RbKAu2 (Fm-3m), at 4 GPa by MACE-MPA-0 (machine-learned potential) => volume 28.4 Å³ per atom